Calculated properties

ZnLaSn in I4/mmm
functional: r²SCAN
formation energy: -0.57 eV/atom